Simulation summary

According to r2SCAN+rVV10, 6-atom titanium cluster on the (0001) surface of ruthenium (before reaction with the surface) (remark: this method missed its lab check; a larger cell may hold a lower, longer shape; the program warned about an electronic state) has an energy of the heaped or upright form less the flat-lying form of 2.70 eV.
According to transition-state theory on r2SCAN+rVV10, the reaction GeH4(g) → GeH3* + H* (dissociative adsorption) at the two atoms of one dimer (bare Si and bare Si) on clean strained-Si (001) surface (2×1, −1.5% in-plane strain) (2.29 nm² surface cell) (remark: this method missed its lab check on barriers) has a log10 of the number of barrier crossings per second per free site from the gas at 1 Torr, 400 °C of 3.1, a log10 of the number of barrier crossings per second per free site from the gas at 1 Torr, 600 °C of 3.1, a log10 of the number of barrier crossings per second per free site from the gas at 1 Torr, 800 °C of 3.2, a log10 of the number of barrier crossings per second per free site from the gas at 1 Torr, 1000 °C of 3.2, a log₁₀ of the first-order rate constant for reaction from the adsorbed state, in s⁻¹, at 400 °C of 9.5 and a log₁₀ of the first-order rate constant for reaction from the adsorbed state, in s⁻¹, at 600 °C of 10.1.
At the ωB97X-D3(BJ) level, the reactant complex of the gas-phase ligand exchange Cu(iPr-amd) + BH3 → CuH + BH2N(C(CH3)(NCH(CH3)2))(CH(CH3)2) (singlet; iPr-amd: N,N'-diisopropylacetamidinate) shows a r_B–N (bond formed during the reaction) of 3.18 Å and a Mayer bond index of the B-N bond that the reaction creates of 0.13.
According to a collision-limit estimate on CCSD(T)//PBE0-D3(BJ), the gas-phase reaction GeCl3(NEtMe) → GeCl2(NEtMe) + Cl (remark: not checked against measurements) has a log10 k∞ (s⁻¹), upper bound, 200 °C of -23.6, a log10 k∞ (s⁻¹), upper bound, 300 °C of -16.5 and a log10 k∞ (s⁻¹), upper bound, 400 °C of -11.5.
At the DLPNO-CCSD(T)/CBS//B3LYP-D4 plus ωB97M-V/SMD solvation level, the aqueous cleavage of the Si-Ge bond of SiH(GeH3)(OH)-GeH3 (a cluster model of SiGe) by water (3 further explicit waters, in pure water, direct path with no adduct) (remark: this method missed its lab check; ωB97M-V's barriers for Ge and SiGe are far above those from measured etch rates) shows a Gibbs free energy barrier at 25 °C (largest rise from the reactants or any preceding minimum) of 94.6 kJ/mol and a base-10 logarithm of the per-bond Eyring rate (s⁻¹) in neat water at 25 °C of -3.8.
At the PBEsol level, the fcc Cu(111) / fluorite AuAl2(110) junction (lower crystal first, 14:3 ratio of surface cells, max. strain 1.5%, 4° between close-packed directions of adjacent crystals) (remark: the same calculation in r2SCAN missed its lab check; an idealized interface) shows a work of adhesion between the lower Cu and the upper AuAl2 of 2.64 J m⁻².
At the rev-vdW-DF2 level, SiH2I2 on W(110) precovered with 0.5 ML O in threefold hollow sites, (2×1) cell (coverage 0.88 × 10¹⁴ cm⁻², molecular state) (remark: at best metastable, as a reacted form is lower in r2SCAN+rVV10) shows a shortest I(adsorbate)-W(surface) bond length of 3.11 Å.
According to r2SCAN, an O atom (bonded to 2 In and 1 Zn; to 2 In, 1 Ga and 1 Zn without the defect; 3.56 Å from the defect) at interstitial H (charge -1; as a hydroxyl; nearest metals Zn at 2.1 Å, Zn at 2.3 Å, Ga at 2.3 Å, In at 2.7 Å and In at 3.0 Å) in amorphous In-Ga-Zn-O (In:Ga:Zn = 2:1:1) (remark: not checked against measurements; a learned potential made the glass; it may ionize in a larger cell; metals trap two of the electrons, and in HSE06 such forms are almost never as stable as charge +1; without the cell's charged background, about 0.2 eV higher per unit of positive charge; with the core hole its sign may differ) has an O 1s binding energy shift in the initial-state approximation, relative to the O mean in the pristine film of -0.83 eV and an O 1s binding energy shift in the initial-state approximation, relative to the same atom without the defect of -0.60 eV.
According to RPBE//rev-vdW-DF2, CH* on Cu(111) (surface cell area 0.9 nm²) (remark: the surface itself rearranges; at best metastable in rev-vdW-DF2) has an average formation energy per adsorbate at a coverage of 8.9 nm⁻², relative to gas-phase CH4 and H2 of 2.92 eV.
According to HSE06-D3(BJ)//r2SCAN+rVV10, the etch step (*Ge)GeF3 + HF(g) + HF(g) → *GeH + GeF4(g) + HF(g) (HF breaking the last Ge-Ge back bond, with a second HF as the proton's relay; once the site has reacted with 2 HF) on Ge(100)(2×1) with two H atoms per dimer (one on each Ge) (1.28 nm² surface cell) (remark: its k-points omit Γ, so the gap may be too wide; may include the relief of strain in an etched pit; other bonds change too) has a calculated band gap Eg of the thin slab after reaction (surface states included, any gas-phase product removed) of 1.72 eV, an E_HOMO − E_vac of the slab (after the step, any gaseous product desorbed) of -4.98 eV and a lowest unoccupied energy level of the slab relative to vacuum after the reaction step and removal of any gaseous product of -3.25 eV.
According to HSE06 on r2SCAN geometries, an H atom (neighbours Ga at 1.63 Å (which has 3 O), Zn at 1.76 Å (4 O); nearest O at 2.48 and 2.71 Å) at an O vacancy holding one H (charge +1; as H on metal; the missing O was bonded to 1 Ga and 2 Zn; nearest metals Zn at 2.1 Å, Ga at 2.2 Å, Zn at 2.5 Å, Zn at 3.3 Å and Ga at 3.8 Å) in low-density a-InGaZnO4 model with ρ = 5.53 g·cm⁻³ (remark: such values missed their lab check, which had only other elements; a learned potential made the glass; includes a lasting rearrangement of the glass) has an electric quadrupole coupling constant C_Q of the ²H nucleus of 0.079 MHz and an EFG asymmetry parameter η of 0.27.
At the r2SCAN+rVV10 level, a Cl atom (in Cl3Hf; bonded to Hf; one of 2 alike) of the adsorbed product of the step HfCl4 → HfCl3* + Cl* on adsorbate-free Co(0001) (coverage = 1.19/nm2) (remark: the product may have lower forms) shows a length of the Cl–Hf bond of 2.35 Å and a perpendicular height above the outermost heavy atom of the adsorbate-free substrate of 3.0 Å.
At the r2SCAN+rVV10 level, a free-standing (011) slab of monoclinic (P21/c) Hf0.5Zr0.5O2 with 7 cation layers (alternating Hf/Zr atomic layers, clean surfaces) (remark: not checked against measurements) shows a ⟨d_bond⟩ in cation layer 7 from the higher-E_vac face of 2.070 Å.
At the harmonic transition-state theory on optB88-vdW//rev-vdW-DF2 level, the reaction Ti(N(CH3)2)3(NH3)(Cp)* → Ti(N(CH3)2)3(Cp)* + NH3* on N/Ti-terminated TiN(100) (remark: the same calculation in rev-vdW-DF2 missed its lab check on barriers; only an estimate, as no saddle converged) shows a log10 of the forward rate constant in s⁻¹ at 200 °C of 9.9, a log10 of the forward rate constant in s⁻¹ at 300 °C of 10.4, a log10 of the forward rate constant in s⁻¹ at 400 °C of 10.8 and a log10 of the reverse reaction rate per site in s⁻¹ at unit coverages and 300 °C of 7.1.
According to LAK on r2SCAN geometries, an O atom (bonded to 3 Ga; 2.48 Å from the defect) at interstitial H (charge -1; as a hydroxyl; nearest metals Ga at 2.4 Å, Ga at 2.5 Å, Ga at 2.5 Å, Ga at 2.6 Å and Ga at 2.9 Å) in Ga2O3 in the amorphous phase (remark: such values missed their lab check; a learned potential made the glass; metals trap two of the electrons, and in HSE06 such forms are almost never as stable as charge +1; the sign means little, as η is near 1) has a NQCC C_Q for ¹⁷O of -3.92 MHz.
According to r2SCAN, the La_Al defect in ordered In0.125Al0.875N (Cm, #8) (ordered alloy, Wyckoff position 2a, coordinated by 4 N at an average distance of 1.91 Å) has a Bader charge on La for defect charge state q = +1 of 1.84 e and a Bader charge on La for defect charge state q = 0 of 1.81 e.
According to r2SCAN ΔSCF on r2SCAN+rVV10 geometries, an O atom (in Cl2HMoO; bonded to Mo) of reacted MoO2Cl2 (split into Cl2HMoO (with H from the slab, on Ge) and O (on Si)) on hydrogen-passivated Si0.5Ge0.5(100)-2×1 surface (one H on each dimer atom) (coverage = 0.82/nm2) (remark: not checked against measurements; one random arrangement of the alloy; other products may be lower) has an O 1s CLS in the initial-state approximation, relative to O bonded to Mo in isolated MoO2Cl2 molecules of 0.07 eV.
At the r2SCAN-D4/SMD//B3LYP-D4 level, the reaction HF + Zr(OH)3(OZrF3) → ZrF4 + Zr(OH)4 in aqueous solution (solutes in molecular (undissociated) form, 1 M in pure water, implicit solvation only) (remark: checked against only a few measurements; the continuum hydrates HF too weakly) shows a ΔG of reaction (25 °C) of -33.6 kJ/mol.
At the RPBE//r2SCAN+rVV10 level, the reaction Ga* + 3 F* + 3 CH4(g) → Ga vacancy + Ga(CH3)3(g) + 3 HF(g) at a top Ga atom (originally bonded to 5 F) on glassy GaF3 (1.39 nm² surface cell) (remark: r2SCAN+rVV10 missed its lab check on which materials etch; one site of one small amorphous model) shows a ΔE_overall per atom removed of 4.55 eV.
According to transition-state theory with Eckart tunneling on ωB97M-V//ωB97X-D3(BJ), the reaction ZrCl4(g) + Si2H6(g) → Zr(SiH3)Cl3(g) + SiH3Cl(g) (remark: not checked against measurements) has a common logarithm of the limiting high-pressure reaction probability per collision at 100 °C of -25.9, a common logarithm of the limiting high-pressure reaction probability per collision at 200 °C of -21.5, a common logarithm of the limiting high-pressure reaction probability per collision at 300 °C of -18.6 and a common logarithm of the limiting high-pressure reaction probability per collision at 400 °C of -16.5.
At the optB88-vdW//rev-vdW-DF2 level, the decomposition NH* → H* + N* on the Si-terminated RhSi(011) slab (MnP prototype, axes b < a < c) (remark: the same calculation in rev-vdW-DF2 missed its lab check) shows an intrinsic activation energy of the surface step, from the adsorbed reactant of 1.68 eV.
At the B3LYP-D4/C-PCM level, the second transition state in the aqueous cleavage of the B-O bond of B(OH)2-OSi(OH)3 (a cluster model of borosilicate glass) by OH⁻ with N(CH3)4⁺ (3 further explicit waters, etchant at 1 mol/L, its parts already together, associative path; at this point: B-O breaks) shows a d(B–O) for the bond to the leaving group of 2.090 Å and an imaginary frequency (absolute value) of 210 cm^-1.
At the detailed balance with unit sticking on rev-vdW-DF2 level, SiCl3F adsorbed on the Si-terminated Mo5Si3(110) surface (remark: this method missed its lab check on binding energies) shows a lg(k_des/s⁻¹) at T = 200 °C of 12.6, a lg(k_des/s⁻¹) at T = 300 °C of 13.1 and a lg(k_des/s⁻¹) at T = 400 °C of 13.4.
According to r2SCAN+rVV10, In-doped wurtzite AlN with In on 33.3% of cation sites ((0001) growth plane, -2% biaxial strain, disorder represented by a single quasi-random Al32In16N48 supercell) (remark: not checked against measurements) has a low-frequency dielectric constant for E ⊥ c, clamped cell of 8.74 and an ε33^S (static) of 10.05.
According to r2SCAN+rVV10, the reaction O-[C4H12NSi]* + HfCp2Cl2 → O-Hf(C5H5)2Cl* + [C4H12NSi]Cl (HfCp2Cl2 = dichlorobis(cyclopentadienyl)hafnium) at a full inhibitor layer of bis(dimethylamino)dimethylsilane (bound by SiMe2(NMe2)2 + H* → SiC4H12N* + C2H7N; 2.1 per nm²) on OH-terminated amorphous SiO2 (4.1 OH nm⁻²) (1.45 nm² supercell) (remark: one patch of a glass that a learned potential made; the slab has a lower form) has a reacting Si-Cl distance at the transition state of 2.31 Å, a reacting Hf-O distance at the transition state of 2.73 Å, a reacting Si-O distance at the transition state of 2.25 Å and a reacting Hf-Cl distance at the transition state of 2.62 Å.
At the PBE0-D3(BJ)//ωB97X-D3(BJ) level, the gas-phase ion-pair formation e⁻ + IrCp(CO)(PH3) → IrCp(PH3)⁻ + CO⁺ + e⁻ (remark: not checked against measurements) shows a minimum energy thermochemically required for the reaction at 0 K of 16.32 eV.
At the r2SCAN + a Boltzmann size-effect model level, L12 TaRh3 ((110) single crystal, transport along [001], fully diffuse surface scattering (p = 0)) (remark: not checked against measurements; its bulk resistivity comes from a calculation that missed its lab check) shows a ρ(295 K) of a square wire, w = h = 5 nm of 27.1 μΩ-cm, a ρ(295 K) of a square wire, w = h = 10 nm of 17.7 μΩ-cm and a ρ(295 K) of a square wire, w = h = 20 nm of 12.8 μΩ-cm.
According to PBEsol, wurtzite GaN with Mg on 16.7% of the cation sites and Hf on 16.7% of the cation sites ((0001) film at +2% biaxial strain, one quasi-random Ga32Mg8Hf8N48 cell, single domain) (remark: not checked against measurements) has a piezoelectric stress constant e33 of 2.30 C/m², a piezoelectric stress constant e31 of -0.37 C/m², a piezoelectric stress constant e15 of -0.16 C/m² and an effective piezoelectric stress coefficient e31,f of a clamped film of -1.57 C/m².
According to r2SCAN + a Boltzmann size-effect model, LaPt (Cmcm, #63) (single-crystalline, (010) top surface, in-plane current with I ⟂ [100], specularity parameter p = 0 at all surfaces) (remark: not checked against measurements; its bulk resistivity comes from a calculation that missed its lab check) has a thin-film resistivity at 295 K and 5 nm thickness of 21.6 μΩ-cm, a thin-film resistivity at 295 K and 10 nm thickness of 18.0 μΩ-cm and a thin-film resistivity at 295 K and 20 nm thickness of 16.0 μΩ-cm.
According to optB88-vdW//rev-vdW-DF2, Al(Me-amd)Cl2 adsorbed on Al-terminated θ-CuAl2(001) (Me-amd: N,N'-dimethylacetamidinate) (remark: the same calculation in rev-vdW-DF2 missed its lab check) has an energy of adsorption (negative = exothermic) of -2.03 eV and an E_f [Al(s)/CH4(g)/NH3(g)/HCl(g)/H2(g) references] of -1.44 eV.
According to PBEsol, polar orthorhombic (Pca21) ZrO2 with Gd on 6.25% of the cation sites and compensating vacancies on 1.56% of the O sites ((001) film at -3% biaxial strain, one quasi-random Zr30Gd2O63 cell, single domain, axis 1 the long one and 3 along the polarization as counted from fluorite) (remark: not checked against measurements) has a piezoelectric stress constant e31 of 1.20 C/m², a piezoelectric stress constant e32 of -2.03 C/m², a piezoelectric stress constant e15 of 0.29 C/m² and a piezoelectric stress constant e24 of 1.24 C/m².
According to ωB97M-V/C-PCM//B3LYP-D4, the wet-etch step in which H3PO4 in water breaks the Y-O bond of the Y2O3 cluster model Y(OH)F(H2O)-OY(OH)2(H2O) (3 extra explicit H2O, [etchant] = 1 M, incoming ligand coordinates to the metal first) (remark: this method missed its lab check; includes the metal's uptake of water; the metal may hold too few waters; forms with a further bridge, which can be much lower, were left out) has a G(reactant complex) − G(separated reactants) at 25 °C of -128.5 kJ/mol, a G_rel of the 1st TS (forming Y–O bond, 25 °C, zero at separated reactants) of -114.2 kJ/mol, a Gibbs energy change at 25 °C from the separated reactants to the first intermediate (bond uncleaved, metal bearing a new group other than water) of -177.5 kJ/mol, a ΔG of TS2 vs. separated reactants (Y–O formation, 25 °C) of -175.3 kJ/mol, a Gibbs free energy change at 25 °C from the separated reactants to the second intermediate, with the bond intact and a new non-water ligand on the metal center of -183.5 kJ/mol and a third-intermediate free energy relative to infinitely separated reactants (non-water ligand added to the metal, bond still intact, T = 25 °C) of -169.1 kJ/mol.